DFT results

* AlN, lithium-on-aluminum substitution complexed with an oxygen-on-nitrogen substitution, charge 0, spin 1/2, about Cs symmetry, nucleus: O with 3 Al at 1.86 to 1.88 Å and 1 Li at 2.03 Å, part of the defect, 3.42 Å from the atom with the most spin: r2SCAN on HSE06 geometries (remark: in a test radical the isotropic part was over 25% off the all-electron value) ¹⁷O isotropic hyperfine coupling constant -0.03 MHz, ¹⁷O dipolar hyperfine coupling T (A∥ = a_iso + 2T) -0.61 MHz
* m-ZrO2, aluminum-on-zirconium substitution complexed with the oxygen vacancy, charge +2, spin 1/2, on the O site with 3 Zr at a mean 2.09 Å, about C1 symmetry, nucleus: Zr with 7 O at 2.04 to 2.30 Å, 4.35 Å from the atom with the most spin: r2SCAN on HSE06 geometries ⁹¹Zr nuclear quadrupole coupling constant (NQCC) -25.2 MHz, Voronoi atomic spin population ρ 0.004 electrons
* monoclinic HfO2 (space group P2_1/c, monoclinic), titanium-on-hafnium substitution complexed with interstitial nitrogen, total magnetic moment 0 μB for q = +3 and 1 μB for q = +2, metastable configuration at q = +3: HISS (remark: the host also self-traps holes; such values missed their lab check) vertical emission energy for radiative hole capture at charge state +2 0.15 eV, vertical optical ionization energy, hole to the valence band, initial charge state +3 3.22 eV
* TiN(100) (clean surface), surface N atom (bonded to 5 Ti, and to Si of the adsorbate; level with the adsorbate-free surface's top heavy atom) beside the adsorbed product of the step SiH3* → SiH2* + H* (earlier: SiH3(NiPr2) dissociates at its bond to NiPr2), θ = 0.86 nm⁻²: r2SCAN+rVV10 (remark: the product may have lower forms) shortest N-Ti bond distance 2.14 Å, d_max(N–Ti) 2.24 Å, nitrogen–silicon bond distance to the adsorbate 1.81 Å
* the reaction Ir(C2H4)2(acac)* → Ir(CH3C(O)CC(CH3)O)(C2H4)2* + H* on Ir(211) precovered with 2.2 Si per nm², 1.82 nm² cell, acac: acetylacetonate: optB88-vdW//rev-vdW-DF2 (remark: the same calculation in rev-vdW-DF2 missed its lab check on clean surfaces' barriers) TS energy vs. gas-phase reactant -2.83 eV
* cubic RuTi (space group Pm-3m, cubic), magnesium-on-ruthenium substitution, element-rich limits at μ_i = μ_i(pure element) or where a vacancy formation energy reaches zero, other compounds neglected: r²SCAN (remark: not checked against measurements) solution energy of Mg under Ru-rich conditions, relative to bulk Mg 2.36 eV, solution energy of Mg under Ti-rich conditions, relative to bulk Mg 0.66 eV
* the reaction CH3OH* → CH3O* + H* on Ru(0001) precovered with 9.8 CO per nm², 1.02 nm² cell: harmonic transition-state theory on r2SCAN+rVV10//rev-vdW-DF2 (remark: the same calculation in rev-vdW-DF2 missed its lab check on clean surfaces' barriers; the barrier may be too high, as the path starts above the reactants' lowest state; any barrier to entering the layer is left out) log10 γ (reaction probability per gas-phase collision with the surface, no blocking by the layer, 300 °C) -1.8
* F out-diffusion at Si-terminated ZrSi2(021), cell axes with c < a < b, F density 1.6 nm⁻², from the best site ≤ 2.58 Å beneath the surface to the best surface site: rev-vdW-DF2 + harmonic transition-state theory (remark: not checked against measurements) decimal logarithm of the rate constant k in reciprocal seconds at 200 °C 8.4, decimal logarithm of the rate constant k in reciprocal seconds at 300 °C 9.2, decimal logarithm of the rate constant k in reciprocal seconds at 400 °C 9.7
* hydrogen-passivated Si(100)-2×1 surface with one H bonded to each dimer Si atom, reaction Si-H* + ZrI4 → Si-ZrI3* + HI (ligand exchange on a hydrogen-ended surface), 1.18 nm² surface cell: RPBE//r2SCAN+rVV10 (remark: not checked against measurements) activation energy from the adsorbed state 2.12 eV, TS energy relative to isolated reactants 2.47 eV, reverse activation energy relative to the adsorbed products 0.09 eV, effective activation barrier E_eff (maximum height of any state above any preceding state, desorption included) 2.47 eV
* Ir in place of one Al atom 2.8 Å below the Al-terminated RuAl(100) surface: RPBE on rescaled rev-vdW-DF2 geometries (remark: the same calculation in rev-vdW-DF2 missed its lab check on pure metals) energy to replace one aluminum atom with iridium using the elemental solids as reservoirs 2.02 eV, E_segr from a like site at 5.8 Å depth to this site (negative if exothermic) -0.07 eV
* cubic BAs (space group F-43m), Ni on B's site, net spin 3 μB at charge 0 and 2 μB at charge -1: DD-r2SCAN (remark: such values missed their lab check) FWHM at 0 K of the luminescence from hole capture by a centre of charge -1 0.13 eV
* Hf0.5Zr0.5O2 (orthorhombic, (100) orientation) on SiO2 (amorphous), O atom (bonded to 1 Si at 1.66 Å, 1 Al at 1.84 Å and 1 Zr at 2.24 Å; bonded to the added Al; 0.1 Å into the orthorhombic Hf0.5Zr0.5O2 from the interface) at an O vacancy with 2 Al in place of Zr and Hf beside it (charge 0; 1.2 Å into the orthorhombic Hf0.5Zr0.5O2 from the interface) in a stack: PBEsol ΔSCF on HSE06 geometries (remark: atoms' shifts narrowly missed their lab check; one small model of the interface; the alloy is an ordered stand-in) O 1s core-level shift relative to the same atom in the defect-free structure 0.50 eV, O 1s binding-energy shift excluding final-state screening, vs. the same atom with no defect 0.27 eV, final-state (screening) contribution to the O 1s binding energy shift relative to the same atom in the defect-free structure 0.23 eV
* non-crystalline Ga-Zn oxide of metal composition Ga:Zn = 5:1, Ga atom (bonded to 5 O; to 4 O without the defect; 2.56 Å from the defect) at interstitial H (charge +1; as a hydroxyl; nearest metals Ga at 2.5 Å, Ga at 2.6 Å, Ga at 2.6 Å, Ga at 2.7 Å and Ga at 3.3 Å): HSE06 on r2SCAN geometries (remark: such values missed their lab check; a learned potential made the glass; includes a lasting rearrangement of the glass) ⁷¹Ga quadrupole coupling constant (C_Q) -13.7 MHz
* In replacing P near the interface between pseudomorphic In0.5Ga0.5As and the InP(001) substrate, 5.2 Å into the InP from interface 1, at a site bonded to 4 In, Fermi level at the VBM of In0.5Ga0.5As, against tetragonal In and black P: r²SCAN (remark: one site in one model; not checked against measurements) E_form(q = +1) 2.85 eV, E_form(q = 0) 2.81 eV, E_form(q = -1) 3.08 eV, E_form(q = -2) 3.77 eV
* bixbyite In2O3 (space group Ia-3, cubic), carbon-on-oxygen substitution complexed with a titanium-on-indium substitution, charge +2, spin 1/2, on the In site with 6 O at a mean 2.19 Å, about C1 symmetry, nucleus: In with 5 O at 2.16 to 2.20 Å and 1 C at 2.40 Å, 2.4 Å from the atom with the most spin: HSE06 quadrupolar coupling constant C_Q of ¹¹⁵In 119 MHz, asymmetry parameter of the electric-field-gradient (EFG) tensor 0.37, Voronoi atomic spin population ρ 0.045 electrons, integrated s spin density inside the atomic PAW sphere 0.015 electrons, PAW-sphere p spin population of the atom 0.019 electrons, d-orbital spin population in the atom's PAW sphere 0.009 electrons
* the reaction cyclo[C(CHCH2)CHCHCHCH]* → cyclo[C(CHCH)CHCHCHCH]* + H* on Rh(100): RPBE//rev-vdW-DF2 reaction barrier measured from the adsorbed reactant 0.63 eV
* amorphous In-Zn oxide (In:Zn = 2:1), Zn atom (neighbours O at 1.94, 1.95 and 2.01 Å; H at 1.66 Å; nearest metal In at 2.94 Å; 1.66 Å from the defect) at an O vacancy with one H 4.4 Å away (charge -1; as H on metal; the missing O was bonded to 2 In and 2 Zn; the metals nearest to the vacant site are In at 1.8 Å, In at 2.0 Å, Zn at 2.2 Å, Zn at 3.2 Å and In at 3.5 Å): r²SCAN (remark: not checked against measurements; a learned potential made the glass; the structure isn't a minimum in HSE06; it may ionize in a larger cell; metals trap two of the electrons, and in HSE06 such forms are almost never as stable as charge +1; without the cell's charged background, about 0.2 eV higher per unit of positive charge; with the core hole its sign may differ) Zn 1s binding energy shift in the initial-state approximation, relative to the Zn mean in the pristine film 0.37 eV, initial-state Zn 1s core-level shift (CLS) from the same atom's binding energy in the pristine structure 0.37 eV
* amorphous Si3N4 surface carrying 4.3 × 10¹⁴ NH2/cm² and 4.3 × 10¹⁴ NH/cm², band of the Si-N stretch of NH bonded to two Si (mixed with the Si-N stretch of NH2 bonded to Si; one mode per cell) at the reacting site after the step N-H* + Hf(NMe2)4 → N-Hf(NMe2)3* + HNMe2, 1.2 nm² supercell: r2SCAN+rVV10 (remark: one small patch, and a learned potential made the glass; the product may have lower forms) ⟨d⟩ of the stretching bonds 1.716 Å, longitudinal Cartesian force constant between the bonded atoms 20.1 eV/Å², portion of the band attributable to the stated motion 48 %
* shorted parallel-plate capacitor made of (0001)-oriented WZ Al0.67Sc0.33N and (111)-oriented, titanium-terminated TiN electrodes, 8 cation planes thick, ordered alloy with zigzag chains of the rarer cation, rock-salt TiN strained to fit the film, single domain, with 1/3 O added for each outermost cation at its top interface: r2SCAN+rVV10 (remark: not checked against measurements; the electrode is strained by up to 5.6%; an interface reacted; sensitive to spin; carriers spilled into the film in r2SCAN+rVV10, so barriers and fields reflect a pinned band edge, not the interface; such voltages were far off in lab checks, mostly with the wrong sign) built-in potential difference at zero D field (electron SBH, top minus bottom) -0.49 V
* gas-phase ligand exchange Rh(MeCp)(chd) + Al(CH3)3 → Rh(CH3)(chd) + Al(MeCp)(CH3)2, chd: 1,3-cyclohexadiene: PBE0-D3(BJ)//ωB97X-D3(BJ) (remark: not checked against measurements) enthalpy of the singlet transition state for step 1 of 2 relative to the separated reactants at 298 K 55.6 kJ/mol
* a-InGaZnO (In:Ga:Zn = 2:1:3), Zn atom (bonded to 4 O and 1 H; to 5 O without the defect; 1.69 Å from the defect) at interstitial H (charge -1; as H on metal; nearest metals Zn at 1.7 Å, Zn at 1.7 Å, Zn at 2.5 Å, Zn at 2.7 Å and In at 3.0 Å): HSE06 on r2SCAN geometries (remark: such values missed their lab check; a learned potential made the glass; usually not the lowest form at this charge; includes a lasting rearrangement of the glass) ⁶⁷Zn NMR quadrupolar coupling parameter C_Q -10.9 MHz
* cyclo[C(CH3)(SiCl3)CHCHCHCH] in the adsorbed state on the (210) facet of HfSi terminated by silicon (Miller indices for b < c < a): r2SCAN+rVV10//rev-vdW-DF2 (remark: the same calculation in rev-vdW-DF2 missed its lab check) adsorption energy E_ads (negative = bound) -1.27 eV, formation energy referenced to gas-phase CH4, SiH4, HCl and H2 3.50 eV
* SiBr2I2 adsorbed on the (110) facet of Mo5Si3 with Si as the terminating layer: detailed balance with unit sticking on optB88-vdW//rev-vdW-DF2 (remark: the same calculation in rev-vdW-DF2 missed its lab check on binding energies) common logarithm of the desorption rate coefficient k_des in s⁻¹ at 200 °C -7.4, common logarithm of the desorption rate coefficient k_des in s⁻¹ at 300 °C -3.1, common logarithm of the desorption rate coefficient k_des in s⁻¹ at 400 °C -0.1
* α-Al2O3 (space group R-3c, rhombohedral), carbon-on-aluminum substitution complexed with a germanium-on-aluminum substitution, charge +1, spin 1/2, about C3 symmetry, nucleus: Al with 6 O at 1.84 to 1.97 Å, 2.84 Å from the atom with the most spin, mean of 3 alike: PBEsol on HSE06 geometries (remark: the isotropic part lacks core polarization) isotropic hyperfine parameter a for ²⁷Al 2.86 MHz, ²⁷Al anisotropic hyperfine constant b (A∥ = a + 2b) 0.96 MHz